{"formula": "monoclinic SnGeO₃", "sg": "P2₁/c, monoclinic", "case": "free carriers (electrons)", "xc": "r²SCAN + SOC", "maximum S²σ/τ at 300 K [×10¹⁰ W/(m K² s)]": 3.4, "maximum S²σ/τ at 600 K [×10¹⁰ W/(m K² s)]": 9.5, "maximum S²σ/τ at 900 K [×10¹⁰ W/(m K² s)]": 18}
{"formula": "tetragonal CuIn₃Sb₂Te₂", "sg": "P4̄m2, tetragonal", "case": "at a temperature of 600 K", "xc": "r²SCAN+rVV10", "cubic-to-harmonic force ratio in percent at classical thermal displacements": 29, "4ph percentage of the scattering rate of heat-carrying modes": 31, "coherence contribution to lattice thermal conductivity in percent": 4}
{"formula": "As2O5", "sg": "P212121", "case": "at 300 K", "xc": "r2SCAN", "lattice thermal conductivity κ_L in the a direction [W/m-K]": 8.5, "κ_ph ∥ b [W/m-K]": 2.3, "κ_L,c [W/m-K]": 3.1}
{"formula": "tetragonal indium tin sulfide In₂SnS", "sg": "I4̄2d, tetragonal", "case": "free carriers (electrons)", "xc": "HSE06 + SOC", "thermoelectric power (TEP) at 300 K with doping of 1e+18 per cubic centimetre [uV/K]": -114, "thermoelectric power (TEP) at 300 K with doping of 1e+19 per cubic centimetre [uV/K]": -39}
{"formula": "BaBr2F8", "sg": "I-4", "xc": "r2SCAN", "shortest Br–F distance [angstrom]": 1.88, "shortest Ba–F distance [angstrom]": 2.66}
{"formula": "orthorhombic CdSiAsP", "sg": "I2₁2₁2₁, orthorhombic", "case": "mobile holes (h⁺)", "xc": "HSE06 + SOC", "thermoelectric power (TEP) at 600 K with doping of 1e+18 per cubic centimetre [uV/K]": 593, "thermoelectric power (TEP) at 600 K with doping of 1e+19 per cubic centimetre [uV/K]": 401, "thermoelectric power (TEP) at 600 K with doping of 1e+20 per cubic centimetre [uV/K]": 238, "thermoelectric power (TEP) at 600 K with doping of 1e+21 per cubic centimetre [uV/K]": 116}
{"formula": "barium tetragermanate-type BaSi₄O₉", "sg": "P321, trigonal", "xc": "r2SCAN", "remark": "signs depend on the cell's orientation", "clamped-ion electro-optic coefficient r11 [pm/V]": 0.21, "clamped-ion electro-optic coefficient r41 [pm/V]": 0.00}
{"formula": "triclinic MgGa₂Te₃Se", "sg": "P1, triclinic", "xc": "r²SCAN+rVV10 and r²SCAN", "remark": "signs depend on the cell's orientation", "piezoelectric stress coefficient e21 [C/m2]": -0.03, "piezoelectric stress coefficient e22 [C/m2]": 0.04, "piezoelectric stress coefficient e23 [C/m2]": 0.01, "piezoelectric stress coefficient e24 [C/m2]": 0.00, "piezoelectric stress coefficient e25 [C/m2]": -0.08, "piezoelectric stress coefficient e26 [C/m2]": 0.00}
{"formula": "hexagonal SnTeSe₃", "sg": "P6₃mc, hexagonal", "xc": "r²SCAN+rVV10", "remark": "has imaginary modes; may be too low, without LO-TO splitting", "upper limit of the phonon spectrum [1/cm]": 211}
{"formula": "chalcopyrite CdGeP2", "sg": "I-42d", "xc": "r2SCAN", "maximum thickness-shear electromechanical coupling coefficient k² [%]": 0.3, "maximum effective transverse piezoelectric coefficient e_31,f [C/m2]": 0.13, "energy-harvesting figure of merit FOM_max [GPa]": 0.1}
{"formula": "trigonal barium aluminum titanium oxide BaAl₂Ti₂O₈", "sg": "P3̄, trigonal", "xc": "r2SCAN", "rms thermal displacement of Ba atoms parallel to c at 298 K [angstrom]": 0.100, "u_rms of Ba perpendicular to c at 298 K [angstrom]": 0.120, "rms thermal displacement of Al atoms parallel to c at 298 K [angstrom]": 0.092, "u_rms of Al perpendicular to c at 298 K [angstrom]": 0.087, "rms thermal displacement of Ti atoms parallel to c at 298 K [angstrom]": 0.089, "u_rms of Ti perpendicular to c at 298 K [angstrom]": 0.085}
{"formula": "orthorhombic barium copper oxide Ba₂CuO₃", "sg": "Immm, orthorhombic", "xc": "PBEsol+U", "remark": "without LO-TO splitting", "highest Γ-point phonon frequency [1/cm]": 433}